Calculated properties

1. N diffusion along the Σ7 (321)[-111] symmetric tilt grain boundary in fcc Rh: GGA-PBEsol (remark: the same calculation in r2SCAN missed its lab check) E_segr vs the solute in its ground-state site in bulk Rh (<0 = bound) -0.92 eV